Crystal	Space group	System	Functional	Result
SnCu$_{2}$Sc$_{2}$(101) surface	P4/mbm, tetragonal	9.3 Å thin film	HSE06	N(E) within ~0.2 eV of E$_{F}$ 0.440 states/eV per atom
NbSc$_{2}$B$_{6}$	P6/mmm, hexagonal	neutral niobium-on-scandium antisite (NbSc), 27-atom supercell	GGA-PBEsol	N(E) within ~0.4 eV of E$_{F}$ 0.116 states/eV per atom
La2AsSb	P63/mmc	(11-20) surface, 4.4 Å film	HSE06	E$_{vac}$ − E$_{CBM}$ 2.84 eV
Bi$_{2}$MgBa$_{2}$	Cmc2$_{1}$, orthorhombic	-	r²SCAN	lattice constant a 5.012 Å; b 18.76 Å; lattice parameter c 8.641 Å